Calculated properties

r2SCAN run on B2 CoGa (Pm-3m), Co 2p core level, reference: CoTe2, in space group 164 finished: binding energy from the Fermi level = 777.91 eV, binding energy shift = -0.15 eV, initial state part of the shift = 0.04 eV, screening part of the shift = -0.19 eV
r2SCAN run on FeAl3Si2 (Pbcn), Fe 2p core level, reference: LaFePO, in space group 129 finished: binding energy from the Fermi level = 707.11 eV, binding energy shift = 0.31 eV, initial state part of the shift = 0.16 eV, screening part of the shift = 0.15 eV
r2SCAN run on K2Ni2Se5 (C2/c), K 2p core level, reference: potassium, in space group 229 finished: binding energy from the Fermi level = 292.14 eV, binding energy shift = -2.46 eV, initial state part of the shift = -2.82 eV, screening part of the shift = 0.36 eV
r2SCAN run on PdSn2 (I4_1/acd), Pd 3d core level, reference: palladium, in space group 225 finished: binding energy from the Fermi level = 336.85 eV, binding energy shift = 1.77 eV, initial state part of the shift = 1.10 eV, screening part of the shift = 0.67 eV
r2SCAN run on 1T-TiTe2 (P-3m1), Te 3d core level, reference: NiTe2, in space group 164 finished: binding energy from the Fermi level = 572.11 eV, binding energy shift = -0.51 eV, initial state part of the shift = -0.91 eV, screening part of the shift = 0.39 eV
HSE06 run on RuSn2 (I4/mcm), Sn 3d5/2 core level finished: binding energy from the Fermi level = 482.18 eV
HSE06 run on B2 RuAl (Pm-3m), Al 2p3/2 core level finished: binding energy from the Fermi level = 71.51 eV
r2SCAN run on GdNiSi2 (Cmcm), Si 2p core level, reference: silicon, in space group 227 finished: binding energy from the Fermi level = 98.76 eV, binding energy shift = -0.03 eV, initial state part of the shift = 0.34 eV, screening part of the shift = -0.38 eV